Computed values

According to r²SCAN, a Ga atom (bonded to 4 O; to 5 O without the defect; 3.21 Å from the defect) at interstitial H (charge -1; as a hydroxyl; nearest metals Ga at 2.6 Å, Zn at 2.6 Å, Ga at 2.7 Å, Zn at 2.7 Å and In at 3.0 Å) in a-InGaZnO4 obtained at a quenching rate of 270 K ps⁻¹ (remark: such values missed their lab check; a learned potential made the glass; it may ionize in a larger cell; metals trap two of the electrons, and in HSE06 such forms are almost never as stable as charge +1; includes a lasting rearrangement of the glass) has a quadrupole coupling C_Q of ⁷¹Ga of 24.0 MHz and a field-gradient asymmetry η of 0.71.